Computed values

r²SCAN gives Cr3S4-type FeTi<sub>2</sub>S<sub>4</sub> a formation energy of -1.3 eV per atom.
r²SCAN predicts that NbRe<sub>2</sub>B (space group Cmcm) has a formation energy of -0.4 eV per atom.
r²SCAN+rVV10 gives HgTl<sub>2</sub>SiPo<sub>4</sub> (space group I-42m) a formation energy of -0.1 eV per atom.
r²SCAN gives Ti<sub>3</sub>Fe<sub>9</sub>Si<sub>4</sub> (space group Pm-3m) a formation energy of -0.4 eV per atom.
r²SCAN gives CeNi<sub>2</sub>Zn (space group R-3m) a formation energy of -0.3 eV per atom.
r²SCAN predicts that NaLuO<sub>2</sub> (space group C2/c) has a formation energy of -3.1 eV per atom.
r²SCAN+rVV10 gives BaSb (space group P-6m2) a formation energy of -1.2 eV per atom.
r²SCAN+D4 predicts that BiCdO<sub>2</sub>Br (space group Cmcm) has a formation energy of -1.3 eV per atom.
r²SCAN predicts that ZrIrSn (space group P-62m) has a formation energy of -0.8 eV per atom.
PBE predicts that Ta<sub>2</sub>Ir<sub>2</sub>InSb (space group I-42d) has a formation energy of -0.4 eV per atom.
r²SCAN gives Ir<sub>2</sub>CuSn<sub>4</sub>P (space group I-42m) a formation energy of 0.3 eV per atom.
r²SCAN gives FeBe<sub>2</sub>H<sub>6</sub> (space group P-31m) (no spin) a formation energy of 0.2 eV per atom.